Calculated properties

When a dilute Sn solute in Mo3S4 in R-3 is calculated with r²SCAN (remark: it replaces S; with a chemical potential of -1.47 eV for the replaced atom), the solution energy relative to the elemental solute is 0.77 eV. We ran r²SCAN on the (010) surface of monoclinic Dy2O3 in C2/m (ending in Dy2O3 over Dy2O3) and found that its surface energy is 1.68 J m⁻².